* non-crystalline Ga-Zn oxide of metal composition Ga:Zn = 2:1, 12 O atoms (those within 4 Å of the defect) at an O vacancy holding one H (charge -1; as H on metal; the missing O was bonded to 2 Ga and 1 Zn; nearest metals Zn at 1.8 Å, Ga at 1.8 Å, Ga at 2.4 Å, Ga at 3.0 Å and Ga at 3.2 Å): r2SCAN (remark: not checked against measurements; a learned potential made the glass; it may ionize in a larger cell; metals trap two of the electrons; without the cell's charged background, about 0.2 eV higher per unit of positive charge) average defect-induced change in the initial-state O 1s binding energy of the same atoms -0.21 eV